We ran r²SCAN on a (112)-oriented surface of tetragonal GaMnGe (P4/nmm) and found that its surface energy γ is 1.06 J/m². When rhombohedral VNiF6 (R-3) is calculated with r2SCAN+U, at 300 K with vibrations, the finite-temperature volume V at room temperature (r²SCAN+U, vibrations included) is 12.32 Å^3/atom. When a (01-11)-oriented surface of trigonal NbTaMgBa3O9 (P3m1) is calculated with r²SCAN, the surface energy γ is 1.16 J/m². When the (210) surface of Sc3Cu (Pnma) is calculated with r²SCAN, the electron work function is 3.28 eV. We ran r2SCAN+rVV10 on the (211) surface of LiAlTe2 (I-42d) and found that its surface energy γ is 0.58 J/m². We ran r2SCAN+U on spinel nickel germanate and found that its fraction of the positive contribution to thermal expansion canceled by modes with negative Grüneisen parameters at room temperature (r2SCAN+U) is 0.00 % and its average linear thermal expansion coefficient at room temperature from r2SCAN+U in the full quasi-harmonic approximation is 6.1 ×10⁻⁶ K⁻¹. We ran a thermal average over PBEsol's bands (fitted to HSE06's, with spin-orbit coupling) on BeTe (F-43m) and found that its conductivity effective mass of holes from the HSE06 band structure is 0.397 m_0. We ran r²SCAN on the (111) surface of Ca2Ru2O7 (Fd-3m) (remark: may be polar) and found that its surface energy γ is 1.21 J/m².